Calculated properties

compound & space group & case & method & lithium Bader net charge at a total defect charge of +1 [e] \\
\hline
wurtzite InN & P63mc & interstitial Li & r2SCAN & 0.86 \\